Computed values

Crystal	Symmetry	System	Functional	Antimony-121 chemical isomer shift [mm/s]
In2BaSb4	Pnma	element: Sb	r2SCAN+rVV10, calibrated	-0.81